First-principles data

Mo (Im-3m), C-Cl pair (interstitial C and Cl on Mo's site), 108-site supercell; RPBE on rescaled r²SCAN geometries (remark: not checked against measurements; the interaction reaches far, so further shells and periodic images may matter; only an order of magnitude, with no vibrational entropy); base-10 logarithm of the mass-action constant for pair formation at 100 °C (dilute solution, concentrations per host atom) 9.1; base-10 logarithm of the mass-action constant for pair formation at 400 °C (dilute solution, concentrations per host atom) 4.8